Calculated properties

[MACE-MPA-0 (machine-learned potential)] CoNi3Si4 (cobalt nickel silicide) (P21/m): mean atomic volume = 11.9 Å³/atom